First-principles data

We ran DFT-LDA on Y–Ge co-doped polar o-phase Hf₀.₅Zr₀.₅O₂ (Pca2_1) with Y on 12.5% and Ge on 6.25% of cation sites, compensated by vacancies on 3.12% of O sites (stress-free, one quasi-random Hf13Zr13Y4Ge2O62 cell, single domain, axis 1 the long one and 3 along the polarization as counted from fluorite) (remark: not checked against measurements) and found that its e31 piezoelectric coefficient is -0.01 C/m², its e32 piezoelectric coefficient is -1.00 C/m², its e15 piezoelectric coefficient is 0.09 C/m² and its e24 piezoelectric coefficient is 0.79 C/m². We ran r2SCAN+rVV10 on polar orthorhombic (Pca21) ZrO₂ with La on 12.5% of the cation sites and compensating vacancies on 3.12% of the O sites (stress-free, one quasi-random Zr28La4O62 cell, single domain, axis 1 the long one and 3 along the polarization as counted from fluorite) (remark: not checked against measurements; the polar phase is strongly distorted) and found that its e31 piezoelectric coefficient is -0.19 C/m², its e32 piezoelectric coefficient is -0.71 C/m², its e15 piezoelectric coefficient is 0.14 C/m² and its e24 piezoelectric coefficient is 0.71 C/m². We ran DFT (PBEsol) on polar orthorhombic (Pca21) ZrO₂ with Ca on 3.12% of the cation sites and compensating vacancies on 1.56% of the O sites ((001) film at -2% biaxial strain, one quasi-random Zr31CaO63 cell, single domain, axis 1 the long one and 3 along the polarization as counted from fluorite) (remark: not checked against measurements) and found that its e31 piezoelectric coefficient is -0.43 C/m², its e32 piezoelectric coefficient is -1.88 C/m², its e15 piezoelectric coefficient is 0.00 C/m² and its e24 piezoelectric coefficient is 0.85 C/m². When polar orthorhombic (Pca21) HfO2 with Y on 6.25% of the cation sites and compensating vacancies on 1.56% of the O sites ((001) film at -3% biaxial strain, one quasi-random Hf30Y2O63 cell, single domain, axis 1 the long one and 3 along the polarization as counted from fluorite) is calculated with r2SCAN meta-GGA (remark: not checked against measurements), the e31 piezoelectric coefficient is -0.54 C/m², the e32 piezoelectric coefficient is -1.52 C/m², the e15 piezoelectric coefficient is 0.06 C/m² and the e24 piezoelectric coefficient is 0.81 C/m². When polar orthorhombic (Pca21) ZrO2 with Ga on 12.5% of the cation sites and Ta on 12.5% of the cation sites (stress-free, one quasi-random Zr24Ga4Ta4O64 cell, single domain, axis 1 the long one and 3 along the polarization as counted from fluorite) is calculated with DFT (PBEsol) (remark: not checked against measurements; linear only in small strains), the e31 piezoelectric coefficient is -3.62 C/m², the e32 piezoelectric coefficient is -2.93 C/m², the e15 piezoelectric coefficient is -0.50 C/m² and the e24 piezoelectric coefficient is 0.95 C/m². We ran DFT-LDA on Y-substituted wurtzite ZnO (cation-site fraction 8.33%) with compensating cation vacancies (cation-site fraction 4.17%) (stress-free, one quasi-random Zn42Y4O48 cell, single domain) (remark: not checked against measurements) and found that its e31 piezoelectric coefficient is -0.86 C/m², its e15 piezoelectric coefficient is -0.66 C/m² and its piezoelectric modulus e31,f of a laterally clamped film is -1.40 C/m². When polar o-ZrO₂ with 18.8% of the cations replaced by Ti (stress-free, one quasi-random Zr26Ti6O64 cell, single domain, axis 1 the long one and 3 along the polarization as counted from fluorite) is calculated with r2SCAN meta-GGA (remark: not checked against measurements), the e31 piezoelectric coefficient is -4.43 C/m², the e32 piezoelectric coefficient is -2.98 C/m², the e15 piezoelectric coefficient is -0.77 C/m² and the e24 piezoelectric coefficient is 0.54 C/m². When polar orthorhombic (Pca21) Hf₀.₅Zr₀.₅O₂ with Dy on 18.8% of the cation sites and compensating vacancies on 4.69% of the O sites (stress-free, one quasi-random Hf13Zr13Dy6O61 cell, single domain, axis 1 the long one and 3 along the polarization as counted from fluorite) is calculated with DFT-LDA (remark: not checked against measurements; the polar phase is strongly distorted; a more distorted form of the stress-free polar phase is lower), the e31 piezoelectric coefficient is 2.97 C/m², the e32 piezoelectric coefficient is 0.48 C/m², the e15 piezoelectric coefficient is 0.48 C/m² and the e24 piezoelectric coefficient is 0.77 C/m². When polar orthorhombic (Pca21) ZrO2 with La on 12.5% of the cation sites, Si on 6.25% of the cation sites and compensating vacancies on 3.12% of the O sites (stress-free, one quasi-random Zr26La4Si2O62 cell, single domain, axis 1 the long one and 3 along the polarization as counted from fluorite) is calculated with r2SCAN+rVV10 (remark: not checked against measurements; the polar phase is strongly distorted), the e31 piezoelectric coefficient is -1.87 C/m², the e32 piezoelectric coefficient is -0.91 C/m², the e15 piezoelectric coefficient is -0.07 C/m² and the e24 piezoelectric coefficient is 0.44 C/m². When polar orthorhombic (Pca21) HfO₂ with Ga on 12.5% of the cation sites and Ta on 12.5% of the cation sites (stress-free, one quasi-random Hf24Ga4Ta4O64 cell, single domain, axis 1 the long one and 3 along the polarization as counted from fluorite) is calculated with DFT-LDA (remark: not checked against measurements), the e31 piezoelectric coefficient is -2.48 C/m², the e32 piezoelectric coefficient is -1.74 C/m², the e15 piezoelectric coefficient is -0.38 C/m² and the e24 piezoelectric coefficient is 0.84 C/m². We ran DFT-LDA on polar orthorhombic (Pca21) Hf₀.₅Zr₀.₅O₂ with Dy on 12.5% of the cation sites and compensating vacancies on 3.12% of the O sites (stress-free, one quasi-random Hf14Zr14Dy4O62 cell, single domain, axis 1 the long one and 3 along the polarization as counted from fluorite) (remark: not checked against measurements) and found that its e31 piezoelectric coefficient is 0.46 C/m², its e32 piezoelectric coefficient is -1.07 C/m², its e15 piezoelectric coefficient is 0.30 C/m² and its e24 piezoelectric coefficient is 0.92 C/m². When wurtzite ZnO with 25% Be on the cation sublattice (stress-free, one quasi-random Zn36Be12O48 cell, single domain) is calculated with DFT (PBEsol) (remark: not checked against measurements), the e31 piezoelectric coefficient is -0.58 C/m², the e15 piezoelectric coefficient is -0.42 C/m² and the piezoelectric modulus e31,f of a laterally clamped film is -1.05 C/m².